According to PBEsol, the (100) surface of ScB4 (P4/mbm) (3.5 Å film) has a surface energy of 2.16 J/m².
At the Hartree-Fock level, Hg₄STe₃ (P-4m2) shows a theoretical widest gap near the Fermi level of 5.452 eV and a theoretical gap between filled and empty levels of 5.452 eV.